Calculated properties

Within r2SCAN+rVV10, the reaction O-GeMe3* + O3 → O-GeMe2(OOOMe)* (oxidant's insertion; following O-H* + GeMe4 → O-GeMe3* + CH4; the grafted Ge is bonded to one O of the surface) on α-cristobalite SiO2(101) with single silanols (one OH per surface Si) at 4.9 per nm² (1.63 nm² cell) (remark: not checked against measurements) is found to have an adsorption energy before reaction, E(adsorbed) − E(separated) of -0.28 eV, an overall reaction energy, from the separated reactants to the product of -2.53 eV and an E_rxn at the most stable site found (product vs. separated reactants) of -2.86 eV.
Within HSE06 ΔSCF on r2SCAN+rVV10 geometries, a Si atom (bonded to N and 3 C) of intact adsorbed SiMe3(NMe2) on bare Cu2O(111) surface (coverage 0.81 per nm²) (remark: its lab check passed, but had no case like this; another termination may be more stable; the surface is metastable, as it has a lower form) is found to have an EB(Si 2p3/2) (adsorbate-free surface E_vac = 0, calibrated to one experimental line) of 106.36 eV.
A Ga atom (bonded to 4 O; 3.34 Å from the defect) at an O vacancy (charge 0; the missing O was bonded to 2 In and 1 Ga; nearest metals Ga at 1.4 Å, In at 2.1 Å, In at 2.5 Å, Ga at 2.9 Å and Ga at 3.3 Å) in amorphous In-Ga oxide (In:Ga = 1:2) was studied in r²SCAN (remark: not checked against measurements; a learned potential made the glass; with the core hole its sign may differ), where its Ga 1s BE shift (initial state only) vs. mean Ga BE of the defect-free film equals -0.31 eV and its Ga 1s BE shift (initial state only, same atom, defective minus pristine) equals -0.02 eV.
An O atom (bonded to 2 In, 1 Ga and 1 Zn; 3.29 Å from the defect) at an O vacancy holding one H (charge -1; as H on metal; the missing O was bonded to 3 In and 1 Ga; nearest metals Ga at 2.0 Å, In at 2.3 Å, In at 2.3 Å, In at 2.4 Å and Ga at 2.8 Å) in amorphous mixed oxide of indium, gallium and zinc in the atomic proportions 2:3:1 was studied in r²SCAN (remark: such values missed their lab check; a learned potential made the glass; it may ionize in a larger cell; metals trap two of the electrons, and in HSE06 such forms are almost never as stable as charge +1; includes a lasting rearrangement of the glass), where its C_Q (e²qQ/h) of ¹⁷O equals -4.19 MHz and its ηQ equals 0.53.